formula	space group	case	functional	remark	result
Ag2CdZrS4 (silver cadmium zirconium sulfide)	#121	-1.5% biaxial strain in the (100) plane, other dimensions held	HSE06 hybrid DFT	without LO-TO splitting	highest zone-center phonon 374 cm⁻¹
Rb2Au2SeS	Amm2	-	DFT (PBEsol)	-	highest zone-centre vibration of the computed cell 328.8 cm⁻¹; energy of mixing from RbAuS and RbAuSe in the Cmcm structure 1.895 meV/atom
Sr2CoZnO2Se2	#156	-	r2SCAN meta-GGA	not the ground state	magnetic moment 0.38 μB per atom
intermetallic VPt2Ag	#123	-	DFT (PBEsol)	-	elastic constant C13 159.4 GPa; elastic constant C33 290.2 GPa; elastic constant C44 89.79 GPa; Poisson's ratio (Hill average) 0.322; longitudinal speed of sound in a polycrystal 4.609 km/s; transverse speed of sound in a polycrystal 2.362 km/s
Ga3PAsN	#44	-	HSE06 hybrid DFT	-	calculated band gap 0.64 eV
intermetallic LaAg5	#216	-	PBEsol+D3	-	volume 19.2 Å³ per atom
Cs2PdO2 (cesium palladium oxide)	#36	-	HLE17	-	electron effective mass 2.07 electron masses
Al4Sb3As	#166	-	PET-MAD-S 1.6 (machine-learned potential)	-	lowest optical phonon at the zone centre (negative if imaginary) 53.90 cm⁻¹
GeSiO4	Cmmm	+2% biaxial strain in the (001) plane	BLYP+D3	-	calculated smallest direct gap 2.765 eV
BaCaGeS4	#11	-	mTASK	-	hole mass (harmonic mean over directions) 0.880 m_e
Na2HgSnCl6 (sodium mercury tin chloride)	#146	-	r2SCAN+SOC	-	volume 26.6 Å³ per atom
NiMoF6	R-3	-	WC	-	formation energy -2.12 eV per atom
Sr2Ca2Cd2P2BiSb	#8	on the lattice of Sr2Ca2Mg2P2BiSb	r2SCAN meta-GGA	-	lowest optical phonon at the zone centre (negative if imaginary) 42.43 cm⁻¹
intermetallic TaNb7	#123	-	r2SCAN meta-GGA	-	lowest optical phonon at the zone centre (negative if imaginary) 97.94 cm⁻¹
intermetallic LaCu	#63	-	DFT (PBEsol)	-	volume 23.6 Å³ per atom
Cd3Te2Se	Cm	-	PET-OMat-S (machine-learned potential)	-	highest zone-centre vibration of the computed cell 164.9 cm⁻¹; energy of mixing from CdSe and CdTe in the R3m structure 10.82 meV/atom